Computed values

With r2SCAN with the gap of HSE06, with independent particles, we obtain for I3 La1 (R-3c, rhombohedral) a max. principal RI (λ = 450 nm) of 2.22.

Calculations on Mg1 O10 Ta2 Ti2 (P4₂/mnm, tetragonal) with r2SCAN with the gap of HSE06, with independent particles yield a max. principal RI (λ = 450 nm) of 2.42.